Calculations on Ga<sub>3</sub>InAl<sub>2</sub>Rb<sub>4</sub> (Cm, No. 8) with PET-OMat-S (machine-learned potential) yield a bulk modulus of 17 GPa.

With DFT (r2SCAN), we obtain for IrMn<sub>3</sub>Ti<sub>3</sub>Hf (Pmmm, No. 47) (remark: doubtful) a bulk modulus of 155 GPa.

Calculations on Ga<sub>4</sub>NiRh<sub>2</sub>La (R-3m, No. 166) with DFT (PBEsol) yield a bulk modulus of 120 GPa.

With vdW-DF-C09, we obtain for CdNa<sub>2</sub>Br<sub>4</sub> (Cmmm, No. 65) a bulk modulus of 17 GPa.

With rVV10, we obtain for Ga<sub>2</sub>ZnSiAs<sub>4</sub> (I-42m, No. 121) a bulk modulus of 62 GPa.

Calculations on MoW<sub>5</sub>Ta<sub>4</sub> (P4/mmm, No. 123) with EAM (force field) yield a bulk modulus of 251 GPa.

Calculations on Li2MgZrSeS3 (Pm) with PET-MAD-S 1.6 (machine-learned potential) yield a bulk modulus of 52 GPa.

Calculations on GaAlAg<sub>2</sub>STe<sub>3</sub> (P1, No. 1) with DFT (r2SCAN) yield a bulk modulus of 50 GPa.